Calculations on the Rh-Rh contact between fcc (111) faces with interfacial Si at 12.4 at/nm² (order bottom → top, close-packed rows parallel, leads in twin relation) with RPBE (remark: the same calculation in r2SCAN missed its lab check; an idealized interface; a lower structure may exist) yield a work of separation (at the weakest cut) of 2.88 J/m².

Calculations on the Ir-Ir contact between fcc (111) faces with interfacial O at 15.6 at/nm² (order bottom → top, close-packed rows parallel, leads in twin relation) with DFT (PBEsol) (remark: the same calculation in r2SCAN missed its lab check; an idealized interface; the parted faces rebuild; a lower structure may exist) yield a work of separation (at the weakest cut) of 2.05 J/m².

With RPBE, we obtain for the Σ43 (335)[1-10] symmetric tilt grain boundary in fcc Cu (remark: not checked against measurements; the work of separation may be too high; may not be converged; may depend on the cell's size) a work of separation of 1.99 J/m².

With RPBE, we obtain for the Σ83 (735)[11-2] symmetric tilt grain boundary in bcc Mo (remark: not checked against measurements; the work of separation may be too high; may not be converged) a work of separation of 3.82 J/m².

Calculations on the Σ99 (7 7 10)[1-10] symmetric tilt grain boundary in bcc W with RPBE (remark: not checked against measurements) yield a work of separation of 4.53 J/m².

Calculations on the Σ19 (532)[-111] STGB in fcc Al with DFT (PBEsol) (remark: not checked against measurements) yield a work of separation of 1.72 J/m².